compound, symmetry, method, "near-Fermi-level density of states (DOS, window half-width ≈ 0.2 eV) [states/eV per atom]", Fermi velocity averaged over the Fermi surface [10⁵ m/s], direction-averaged ωp [eV], "product of resistivity and electron mean free path, averaged over directions [10⁻¹⁶ Ω m²]"
LuPd2Sn, Fm-3m, optPBE-vdW, 0.460, 5.793, 4.851, 13.66